Relaxed structures from a DFT study of W on Sb's site in BiSbTe3 (P2/m)

They can include metastable forms and reference structures, such as a clean host or a free molecule. Learned potentials proposed many of the starting structures, and made any amorphous part.

A periodic cell (Bi10Sb9Te30W, charge +1, net moment 2 μB), relaxed in HSE06:
50
Lattice="-7.5259 8.6777 0.0044 5.0161 4.3389 10.3884 2.5098 8.6777 -10.3928" pbc="T T T"
Sb 1.291 10.881 -8.421
Bi -2.537 13.009 -8.447
Te 0.11 13.05 -6.765
Te 0.085 8.699 -6.709
Te 3.71 10.85 -6.662
Te -3.844 15.197 -6.668
Te -1.197 6.493 -3.759
Te -1.188 15.189 -3.721
Te -5.114 13.046 -3.649
Te 2.303 8.864 -3.476
Te -0.997 10.851 -3.507
Te 2.34 12.817 -3.444
Bi -2.512 8.651 -2.056
Bi 5.062 12.98 -2.056
Sb 1.199 6.496 -2.001
Sb -6.277 10.826 -2.006
Bi -2.492 13.022 -2.021
Sb 1.232 15.173 -1.983
Bi -2.516 17.351 -2.038
W 1.256 10.843 -1.847
Te 0.115 8.873 -0.173
Te 3.554 10.848 -0.172
Te 0.128 12.819 -0.161
Te 0.006 4.321 -0.032
Te -3.762 6.51 -0.021
Te 3.744 6.504 -0.002
Te -7.513 8.664 0.002
Te -3.758 10.832 -0.012
Te 3.766 15.197 0.003
Te 0.015 17.336 -0.029
Bi 2.501 4.349 2.005
Sb -1.243 6.498 2.047
Bi -5.027 8.713 2.001
Bi 2.502 8.686 1.982
Sb -1.218 10.851 1.953
Bi 2.506 13.017 2.023
Sb -1.258 15.217 2.006
Sb 6.333 10.916 2.074
Te 5.122 8.619 3.642
Te -2.401 8.679 3.632
Te -2.396 12.979 3.622
Te 1.22 6.517 3.701
Te 1.208 10.838 3.709
Te 1.191 15.187 3.676
Te 3.81 6.494 6.643
Te -0.103 8.658 6.734
Te -3.711 10.834 6.66
Te -0.08 13.024 6.699
Bi 2.516 8.647 8.351
Sb -1.252 10.824 8.398

A periodic cell (Bi10Sb9Te30W, net moment 3 μB), relaxed in HSE06:
50
Lattice="-7.5259 8.6777 0.0044 5.0161 4.3389 10.3884 2.5098 8.6777 -10.3928" pbc="T T T"
Sb 1.296 10.878 -8.451
Bi -2.545 13.021 -8.449
Te 0.105 13.041 -6.785
Te 0.078 8.682 -6.733
Te 3.717 10.859 -6.682
Te -3.85 15.197 -6.679
Te -1.19 6.504 -3.741
Te -5.086 13.032 -3.666
Te -1.205 15.166 -3.728
Te 2.327 8.849 -3.481
Te -1.002 10.846 -3.507
Te 2.336 12.834 -3.462
Bi -2.502 8.664 -2.051
Bi 5.035 12.989 -2.054
Sb 1.251 6.52 -2.014
Sb -6.277 10.838 -2.013
Bi -2.474 13.01 -2.014
Sb 1.254 15.151 -2.009
Bi -2.52 17.333 -2.039
W 1.247 10.837 -1.801
Te 0.095 8.843 -0.14
Te 3.574 10.844 -0.141
Te 0.104 12.834 -0.131
Te -0.007 4.313 -0.012
Te -3.766 6.501 -0.014
Te 3.755 6.514 0.003
Te -3.767 10.834 -0.015
Te 3.763 15.192 -0.007
Te -0.002 17.367 -0.004
Te 0.007 21.683 0.001
Sb -1.211 10.857 1.949
Bi 2.501 4.357 2.003
Sb -1.253 6.488 2.034
Bi -5.019 8.712 2.002
Bi 2.494 8.681 1.99
Sb 6.339 10.894 2.023
Bi 2.518 13.025 2.016
Sb -1.248 15.231 2.033
Te -2.414 8.646 3.64
Te 5.116 8.638 3.641
Te -2.406 13.01 3.632
Te 1.204 6.507 3.705
Te 1.206 10.846 3.699
Te 1.203 15.193 3.689
Te 3.799 6.497 6.642
Te -0.083 8.661 6.724
Te -3.726 10.829 6.665
Te -0.086 13.03 6.708
Bi 2.536 8.662 8.351
Sb -1.265 10.814 8.401

A periodic cell (Bi10Sb9Te30W, charge -1), relaxed in HSE06 with forces of up to 0.10 eV/Å left:
50
Lattice="-7.5259 8.6777 0.0044 5.0161 4.3389 10.3884 2.5098 8.6777 -10.3928" pbc="T T T"
Sb 1.306 10.941 -8.462
Bi -2.578 13.029 -8.496
Te 0.123 13.047 -6.779
Te 0.07 8.634 -6.693
Te 3.735 10.867 -6.669
Te -3.89 15.195 -6.701
Te -1.214 6.494 -3.793
Te -5.092 13.054 -3.676
Te -1.185 15.194 -3.74
Te 2.285 8.919 -3.443
Te -0.979 10.878 -3.442
Te 2.308 12.798 -3.425
Sb 1.235 6.478 -2.09
Bi -2.515 8.645 -2.094
Bi 5.054 12.989 -2.1
Sb 1.29 15.182 -2.051
Bi -2.502 17.356 -2.064
Sb -6.264 10.827 -1.97
Bi -2.473 13.059 -1.999
W 1.259 10.839 -1.907
Te 0.124 8.912 -0.182
Te 3.518 10.843 -0.179
Te 0.115 12.788 -0.169
Te -0.008 4.258 -0.003
Te -3.785 6.495 -0.014
Te 3.721 6.534 -0.011
Te -7.505 8.673 -0.012
Te -3.774 10.827 -0.026
Te 3.774 15.185 -0.004
Te -0.013 17.366 0.006
Bi 2.498 8.708 1.948
Sb -1.173 10.858 1.866
Bi 2.54 4.367 2.015
Bi -5.037 8.714 1.996
Sb 6.282 10.876 2.023
Bi 2.552 13.022 2.026
Sb -1.255 15.199 1.992
Sb -1.244 6.521 2.08
Te -2.419 8.613 3.646
Te 5.147 8.603 3.632
Te -2.401 13.033 3.634
Te 1.215 6.508 3.709
Te 1.174 10.863 3.671
Te 1.177 15.187 3.667
Te 3.803 6.49 6.638
Te -3.719 10.828 6.629
Te -0.086 8.661 6.722
Te -0.088 13.009 6.701
Bi 2.545 8.658 8.371
Sb -1.25 10.82 8.421

A periodic cell (Bi10Sb9Te30W, charge -1, net moment 2 μB), relaxed in HSE06:
50
Lattice="-7.5259 8.6777 0.0044 5.0161 4.3389 10.3884 2.5098 8.6777 -10.3928" pbc="T T T"
Sb 1.331 10.938 -8.487
Bi -2.565 13.019 -8.497
Te 0.106 13.024 -6.805
Te 0.072 8.656 -6.732
Te 3.714 10.866 -6.708
Te -3.871 15.2 -6.7
Te -1.197 6.487 -3.758
Te -5.097 13.051 -3.668
Te -1.206 15.18 -3.736
Te 2.323 8.906 -3.467
Te -0.977 10.859 -3.507
Te 2.328 12.842 -3.475
Sb 1.253 6.468 -2.064
Bi -2.499 8.672 -2.065
Bi 5.038 12.988 -2.076
Bi -2.54 17.353 -2.055
Sb -6.284 10.794 -1.981
Bi -2.477 13.016 -2.006
Sb 1.258 15.156 -2.035
W 1.256 10.864 -1.804
Te 0.11 8.883 -0.159
Te 3.559 10.856 -0.146
Te 0.089 12.821 -0.122
Te 0.009 4.312 -0.037
Te -3.772 6.506 -0.026
Te 3.755 6.526 -0.022
Te -3.782 10.828 -0.027
Te 3.756 15.179 -0.007
Te -0.001 17.366 -0.014
Sb -1.185 10.861 1.896
Bi 2.545 4.363 1.99
Bi -5.018 8.702 1.992
Bi 2.492 8.682 1.956
Sb 6.317 10.925 2.032
Bi 2.546 13.024 2.02
Sb -1.25 15.24 2.019
Sb -1.256 6.51 2.064
Te -2.437 8.615 3.645
Te 5.1 8.612 3.623
Te -2.408 13.006 3.615
Te 1.202 6.498 3.693
Te 1.178 10.838 3.67
Te 1.199 15.207 3.672
Te 3.807 6.49 6.642
Te -3.698 10.842 6.645
Te -0.097 8.651 6.726
Te -0.074 13.034 6.707
Bi 2.536 8.653 8.364
Sb -1.269 10.805 8.429
Te -2.503 13 10.373

A periodic cell (Bi10Sb9Te30W, charge -1, net moment 2 μB), relaxed in HSE06:
50
Lattice="-7.5259 8.6777 0.0044 5.0161 4.3389 10.3884 2.5098 8.6777 -10.3928" pbc="T T T"
Sb 1.293 10.868 -8.466
Bi -2.539 13.009 -8.473
Te 0.097 13.025 -6.792
Te 0.096 8.679 -6.738
Te 3.704 10.849 -6.694
Te -3.863 15.186 -6.689
Te -1.181 6.508 -3.741
Te -1.202 15.175 -3.713
Te -5.079 13.052 -3.646
Te 2.308 8.85 -3.464
Te -0.997 10.862 -3.485
Te 2.314 12.845 -3.455
Bi 5.024 12.981 -2.071
Sb 1.257 6.518 -2.002
Bi -2.492 8.681 -2.046
Sb -6.267 10.834 -1.986
Bi -2.487 13.021 -1.991
Sb 1.264 15.15 -1.995
Bi -2.526 17.34 -2.045
W 1.25 10.847 -1.786
Te 0.097 8.853 -0.132
Te 3.573 10.851 -0.135
Te 0.093 12.837 -0.111
Te 0.003 4.319 -0.019
Te -3.766 6.508 -0.022
Te 3.758 6.518 0.002
Te -3.767 10.832 -0.007
Te 3.762 15.184 -0.015
Te -0.005 17.366 -0.019
Sb -1.221 10.859 1.949
Bi 2.498 4.359 1.998
Sb -1.273 6.486 2.031
Bi -5.03 8.703 1.992
Bi 2.492 8.686 1.984
Sb 6.34 10.879 2.013
Bi 2.533 13.01 2.006
Sb -1.241 15.218 2.023
Te -2.429 8.633 3.638
Te 5.131 8.635 3.632
Te -2.408 13.009 3.624
Te 1.196 6.503 3.7
Te 1.204 10.848 3.698
Te 1.22 15.192 3.674
Te 3.812 6.49 6.647
Te -0.096 8.657 6.732
Te -3.71 10.831 6.658
Te -0.073 13.039 6.721
Bi 2.538 8.662 8.346
Sb -1.252 10.82 8.419
Te -2.507 13.01 10.368

A periodic cell (Bi10Sb9Te30W, charge +3), relaxed in DD-RSH-CAM:
50
Lattice="-7.5259 8.6777 0.0044 5.0161 4.3389 10.3884 2.5098 8.6777 -10.3928" pbc="T T T"
Sb 1.277 10.852 -8.385
Bi -2.511 12.984 -8.388
Te 0.103 8.719 -6.669
Te 0.113 13.032 -6.699
Te 3.705 10.847 -6.63
Te -3.834 15.181 -6.638
Te -1.204 6.495 -3.794
Te -1.19 15.2 -3.725
Te -5.112 13.041 -3.639
Te 2.303 8.915 -3.471
Te -0.945 10.87 -3.48
Te 2.351 12.78 -3.464
Bi 5.087 12.991 -2.051
Sb 1.147 6.473 -1.998
Bi -2.564 8.591 -2.015
Sb -6.28 10.817 -2.019
Sb 1.259 15.162 -1.998
Bi -2.47 17.387 -2.035
W 1.196 10.82 -1.944
Bi -2.535 13.111 -1.943
Te 0.129 8.902 -0.245
Te 3.481 10.849 -0.247
Te 0.178 12.804 -0.206
Te 0.016 4.367 -0.069
Te -3.751 6.526 -0.051
Te 0.033 17.346 -0.064
Te 3.748 6.505 -0.033
Te -3.753 10.832 -0.011
Te 3.768 15.194 -0.007
Te 0.009 21.664 -0.002
Bi 2.491 4.342 2.008
Bi -5.021 8.711 2.021
Bi 2.484 8.733 2.038
Sb -1.236 10.854 1.967
Sb -1.282 15.203 1.985
Sb -1.236 6.48 2.072
Sb 6.353 10.903 2.075
Bi 2.498 13.007 2.057
Te -2.389 12.977 3.642
Te 1.237 6.527 3.733
Te 5.106 8.606 3.658
Te -2.388 8.695 3.656
Te 1.182 15.185 3.698
Te 1.202 10.833 3.774
Te 3.818 6.475 6.595
Te -3.695 10.847 6.623
Te -0.104 8.65 6.685
Te -0.065 13.03 6.675
Bi 2.498 8.624 8.317
Sb -1.253 10.814 8.368

A periodic cell (Bi10Sb9Te30W, charge +2, net moment 1 μB), relaxed in DD-RSH-CAM:
50
Lattice="-7.5259 8.6777 0.0044 5.0161 4.3389 10.3884 2.5098 8.6777 -10.3928" pbc="T T T"
Sb 1.285 10.859 -8.377
Bi -2.516 13.006 -8.423
Te 0.089 8.705 -6.669
Te 0.107 13.038 -6.709
Te 3.719 10.846 -6.623
Te -3.822 15.19 -6.639
Te -1.197 6.489 -3.79
Te -5.121 13.032 -3.676
Te -1.2 15.213 -3.741
Te 2.291 8.898 -3.505
Te -0.991 10.855 -3.509
Te 2.349 12.8 -3.469
Bi -2.523 8.634 -2.075
Bi 5.071 12.981 -2.056
Sb 1.184 6.485 -1.994
Sb -6.279 10.819 -2.024
Bi -2.507 13.057 -2.023
Sb 1.24 15.175 -1.978
Bi -2.512 17.369 -2.042
W 1.247 10.84 -1.885
Te 0.114 8.883 -0.216
Te 3.523 10.851 -0.187
Te 0.145 12.825 -0.193
Te 0.012 4.353 -0.056
Te -3.753 6.515 -0.026
Te 3.751 6.502 -0.011
Te -3.754 10.834 -0.024
Te 3.767 15.195 0.002
Te 0.026 17.328 -0.048
Te 0.009 21.673 0.008
Bi 2.495 4.344 2.007
Bi -5.02 8.71 2.003
Bi 2.503 8.699 2.005
Sb -1.23 10.855 1.973
Bi 2.491 13.015 2.04
Sb -1.27 15.211 2.021
Sb -1.23 6.478 2.061
Sb 6.348 10.911 2.09
Te 1.235 6.516 3.734
Te 5.108 8.613 3.684
Te -2.391 8.688 3.651
Te 1.205 10.829 3.747
Te -2.401 12.97 3.659
Te 1.188 15.189 3.707
Te 3.8 6.477 6.599
Te -3.709 10.839 6.625
Te -0.1 8.663 6.7
Te -0.079 13.029 6.662
Bi 2.503 8.64 8.331
Sb -1.249 10.826 8.382

A periodic cell (Bi10Sb9Te30W, charge +1, net moment 2 μB), relaxed in DD-RSH-CAM:
50
Lattice="-7.5259 8.6777 0.0044 5.0161 4.3389 10.3884 2.5098 8.6777 -10.3928" pbc="T T T"
Sb 1.289 10.88 -8.414
Bi -2.535 13.012 -8.431
Te 0.084 8.7 -6.675
Te 0.105 13.041 -6.732
Te 3.711 10.849 -6.625
Te -3.837 15.193 -6.631
Te -1.201 6.493 -3.794
Te -1.188 15.19 -3.756
Te -5.109 13.049 -3.684
Te 2.298 8.862 -3.5
Te -0.996 10.851 -3.53
Te 2.343 12.821 -3.469
Bi -2.511 8.649 -2.066
Bi 5.058 12.984 -2.066
Sb 1.2 6.499 -2.007
Sb -6.277 10.831 -2.012
Bi -2.492 13.026 -2.032
Sb 1.237 15.172 -1.99
Bi -2.516 17.352 -2.048
W 1.252 10.845 -1.862
Te 0.108 8.864 -0.177
Te 3.557 10.852 -0.178
Te 0.126 12.828 -0.161
Te 0.004 4.321 -0.03
Te -3.759 6.511 -0.021
Te 3.744 6.503 -0.002
Te -3.757 10.833 -0.013
Te 3.765 15.196 0.004
Te 0.011 17.338 -0.024
Bi 2.502 4.348 2.018
Bi -5.029 8.708 2.016
Bi 2.504 8.688 1.99
Sb -1.215 10.849 1.955
Bi 2.508 13.014 2.032
Sb -1.258 15.212 2.007
Sb -1.241 6.494 2.052
Sb 6.333 10.91 2.083
Te 1.228 6.519 3.732
Te 5.119 8.619 3.675
Te -2.402 8.673 3.658
Te 1.212 10.837 3.743
Te -2.396 12.98 3.652
Te 1.191 15.186 3.701
Te 3.806 6.495 6.608
Te -3.713 10.835 6.626
Te -0.101 8.661 6.703
Te -0.08 13.028 6.672
Bi 2.515 8.648 8.339
Sb -1.254 10.825 8.393
Te -2.499 13.001 10.39

A periodic cell (Bi10Sb9Te30W, net moment 3 μB), relaxed in DD-RSH-CAM:
50
Lattice="-7.5259 8.6777 0.0044 5.0161 4.3389 10.3884 2.5098 8.6777 -10.3928" pbc="T T T"
Sb 1.294 10.875 -8.445
Bi -2.541 13.022 -8.435
Te 0.102 13.035 -6.757
Te 0.079 8.683 -6.705
Te 3.719 10.859 -6.648
Te -3.844 15.194 -6.646
Te -1.194 6.504 -3.776
Te -1.21 15.168 -3.763
Te -5.085 13.035 -3.694
Te 2.318 8.854 -3.506
Te -0.996 10.845 -3.53
Te 2.331 12.829 -3.48
Bi -2.504 8.662 -2.059
Bi 5.035 12.991 -2.063
Sb 1.249 6.522 -2.016
Sb -6.279 10.841 -2.017
Bi -2.476 13.013 -2.022
Sb 1.253 15.154 -2.013
Bi -2.521 17.335 -2.048
W 1.245 10.837 -1.81
Te 0.09 8.84 -0.144
Te 3.578 10.847 -0.145
Te 0.104 12.84 -0.133
Te -0.006 4.317 -0.015
Te -3.763 6.502 -0.015
Te 3.756 6.512 0.003
Te -3.766 10.835 -0.016
Te 3.763 15.192 -0.008
Te -0.003 17.363 -0.006
Te 0.006 21.682 -0.001
Bi 2.501 4.356 2.014
Sb -1.249 6.486 2.035
Bi -5.018 8.709 2.014
Bi 2.497 8.681 2
Sb -1.21 10.854 1.952
Sb 6.337 10.889 2.027
Bi 2.517 13.024 2.024
Sb -1.247 15.226 2.035
Te 1.211 6.507 3.737
Te -2.411 8.646 3.665
Te 5.115 8.639 3.671
Te 1.211 10.845 3.733
Te -2.405 13.005 3.66
Te 1.207 15.194 3.718
Te 3.794 6.497 6.608
Te -3.729 10.829 6.631
Te -0.084 8.664 6.696
Te -0.087 13.033 6.681
Bi 2.533 8.662 8.34
Sb -1.266 10.817 8.396

A periodic cell (Bi10Sb9Te30W, charge -1), relaxed in DD-RSH-CAM with forces of up to 0.12 eV/Å left:
50
Lattice="-7.5259 8.6777 0.0044 5.0161 4.3389 10.3884 2.5098 8.6777 -10.3928" pbc="T T T"
Bi -2.563 13.03 -8.47
Sb 1.298 10.93 -8.444
Te 0.107 13.035 -6.754
Te 0.081 8.647 -6.666
Te -3.878 15.191 -6.671
Te 3.728 10.861 -6.636
Te -1.218 6.495 -3.833
Te -1.191 15.199 -3.769
Te -5.089 13.055 -3.693
Te -0.985 10.874 -3.453
Te 2.288 8.932 -3.437
Te 2.332 12.794 -3.441
Sb 1.214 6.473 -2.08
Bi -2.518 8.634 -2.109
Bi 5.068 12.992 -2.108
Bi -2.489 17.356 -2.067
Sb -6.264 10.827 -1.977
Bi -2.479 13.075 -2.004
Sb 1.274 15.174 -2.041
W 1.24 10.859 -1.944
Te 0.127 8.906 -0.199
Te 3.516 10.84 -0.194
Te 0.125 12.803 -0.162
Te -0.007 4.275 -0.009
Te -3.779 6.499 -0.015
Te 3.723 6.532 -0.001
Te -3.762 10.829 -0.026
Te 3.768 15.186 -0.01
Te -0.015 17.352 0.006
Sb -1.18 10.854 1.883
Bi 2.528 4.361 2.027
Bi -5.049 8.709 2.008
Bi 2.502 8.71 1.966
Sb 6.284 10.875 2.029
Bi 2.555 13.021 2.032
Sb -1.249 15.184 1.98
Sb -1.241 6.52 2.077
Te 5.148 8.597 3.645
Te 1.225 6.514 3.729
Te -2.425 8.628 3.655
Te 1.188 10.865 3.705
Te -2.405 13.005 3.65
Te 1.186 15.186 3.685
Te 3.804 6.496 6.606
Te -3.721 10.825 6.604
Te -0.083 8.664 6.702
Te -0.09 13.018 6.68
Bi 2.539 8.66 8.35
Sb -1.257 10.821 8.409
Te -2.495 13.008 10.373

A periodic cell (Bi10Sb9Te30W, charge -1, net moment 2 μB), relaxed in DD-RSH-CAM:
50
Lattice="-7.5259 8.6777 0.0044 5.0161 4.3389 10.3884 2.5098 8.6777 -10.3928" pbc="T T T"
Sb 1.289 10.864 -8.456
Bi -2.535 13.01 -8.452
Te 0.097 13.02 -6.768
Te 0.099 8.681 -6.714
Te 3.708 10.849 -6.663
Te -3.857 15.184 -6.658
Te -1.187 6.51 -3.772
Te -5.081 13.052 -3.67
Te -1.208 15.176 -3.744
Te 2.3 8.856 -3.486
Te -0.992 10.862 -3.507
Te 2.309 12.839 -3.475
Bi -2.494 8.678 -2.058
Bi 5.023 12.983 -2.084
Bi -2.526 17.343 -2.058
Sb 1.253 6.521 -2.007
Sb -6.269 10.838 -1.994
Bi -2.488 13.024 -2.002
Sb 1.262 15.152 -2
W 1.247 10.847 -1.796
Te 0.093 8.847 -0.131
Te 3.578 10.851 -0.135
Te 0.095 12.846 -0.108
Te 0.004 4.324 -0.021
Te -3.762 6.51 -0.022
Te 3.758 6.518 0.003
Te -3.767 10.832 -0.008
Te 3.763 15.183 -0.018
Te -0.009 17.362 -0.022
Bi 2.5 4.356 2.013
Sb -1.269 6.485 2.033
Bi -5.03 8.701 2.01
Bi 2.497 8.686 2.001
Sb -1.221 10.854 1.956
Sb 6.338 10.875 2.019
Bi 2.534 13.009 2.017
Sb -1.24 15.212 2.024
Te -2.405 13.005 3.648
Te 1.205 6.503 3.729
Te -2.425 8.634 3.659
Te 5.132 8.636 3.656
Te 1.211 10.848 3.728
Te 1.223 15.19 3.699
Te 3.807 6.492 6.614
Te -3.714 10.831 6.628
Te -0.098 8.66 6.707
Te -0.078 13.043 6.697
Bi 2.534 8.662 8.329
Sb -1.253 10.824 8.41
Te -2.507 13.008 10.367
